{"formula": "amorphous 2:3:1 indium-gallium-zinc oxide", "case": "O atom (bonded to 2 In and 1 Zn; 3.25 Å from the defect) at an O vacancy with one H 6.0 Å away (charge -1; as H on metal; the missing O was bonded to 1 In and 2 Ga; the metals nearest to the vacant site are In at 2.0 Å, Zn at 2.3 Å, Ga at 2.5 Å, Ga at 3.0 Å and In at 3.1 Å)", "xc": "DFT (r2SCAN)", "remark": "such values missed their lab check; a learned potential made the glass; it may ionize in a larger cell; metals trap two of the electrons, and in HSE06 such forms are almost never as stable as charge +1", "¹⁷O quadrupolar coupling constant C_Q [MHz]": 5.30, "EFG tensor asymmetry": 0.37}
{"formula": "amorphous In-Ga mixed oxide with a molar In-to-Ga ratio of 2:1", "case": "O atom (bonded to 1 In and 2 Ga at 1.85 to 2.11 Å), quenched structure 5, no defects", "xc": "r2SCAN with semicore states", "remark": "such values missed their lab check; a learned potential made the glass", "¹⁷O quadrupolar coupling constant C_Q [MHz]": 5.36}
{"formula": "amorphous 3:2:1 indium-gallium-zinc oxide", "case": "O atom (bonded to 2 In and 1 Ga; 2.80 Å from the defect) at an O vacancy holding one H (charge +1; as H on metal; the missing O was bonded to 2 In, 1 Ga and 1 Zn; nearest metals Ga at 1.9 Å, Zn at 2.1 Å, In at 2.3 Å, In at 2.7 Å and In at 3.2 Å)", "xc": "DFT (r2SCAN)", "remark": "such values missed their lab check; a learned potential made the glass", "¹⁷O quadrupolar coupling constant C_Q [MHz]": 3.31, "EFG tensor asymmetry": 0.68}
{"formula": "amorphous In-Zn mixed oxide with a molar In-to-Zn ratio of 2:1", "case": "O atom (bonded to 3 In and 1 Zn; 2.68 Å from the defect) at interstitial H (charge +1; as a hydroxyl; nearest metals In at 2.6 Å, In at 2.7 Å, In at 3.0 Å, In at 3.1 Å and In at 3.1 Å)", "xc": "DFT (r2SCAN)", "remark": "such values missed their lab check; a learned potential made the glass; includes a lasting rearrangement of the glass", "¹⁷O quadrupolar coupling constant C_Q [MHz]": 2.15, "EFG tensor asymmetry": 0.50}
{"formula": "amorphous In-Ga oxide (In:Ga = 1:1)", "case": "O atom (bonded to 3 In and 1 Ga; 2.43 Å from the defect) at interstitial H (charge +1; as a hydroxyl; nearest metals In at 2.4 Å, Ga at 2.4 Å, Ga at 2.5 Å, In at 2.6 Å and In at 3.8 Å)", "xc": "DFT (r2SCAN)", "remark": "such values missed their lab check; a learned potential made the glass", "¹⁷O quadrupolar coupling constant C_Q [MHz]": 3.35, "EFG tensor asymmetry": 0.56}
{"formula": "amorphous 1:4:1 indium-gallium-zinc oxide", "case": "O atom (bonded to 3 Ga at 1.87 to 1.99 Å), quenched structure 4, no defects", "xc": "r2SCAN with semicore states", "remark": "such values missed their lab check; a learned potential made the glass", "¹⁷O quadrupolar coupling constant C_Q [MHz]": 4.73}
{"formula": "amorphous Ga-Zn oxide (Ga:Zn = 5:1)", "case": "O atom (bonded to 3 Ga; 2.90 Å from the defect) at an O vacancy with one H 2.2 Å away (charge -1; as H on metal; the missing O was bonded to 2 Ga and 1 Zn; the metals nearest to the vacant site are Ga at 1.4 Å, Ga at 1.6 Å, Zn at 2.4 Å, Ga at 2.7 Å and Zn at 3.1 Å)", "xc": "LAK on r2SCAN geometries", "remark": "such values missed their lab check; a learned potential made the glass; metals trap two of the electrons", "¹⁷O quadrupolar coupling constant C_Q [MHz]": 6.04}
{"formula": "amorphous form of InGaZnO4", "case": "O atom (bonded to 3 Ga; 3.98 Å from the defect) at an O vacancy with one H 2.7 Å away (charge -1; as H on metal; the missing O was bonded to 1 In and 2 Zn; the metals nearest to the vacant site are Zn at 1.2 Å, Zn at 1.8 Å, In at 2.3 Å, Ga at 2.9 Å and Ga at 2.9 Å)", "xc": "DFT (r2SCAN)", "remark": "such values missed their lab check; a learned potential made the glass; metals trap two of the electrons, and in HSE06 such forms are almost never as stable as charge +1", "¹⁷O quadrupolar coupling constant C_Q [MHz]": 4.87, "EFG tensor asymmetry": 0.35}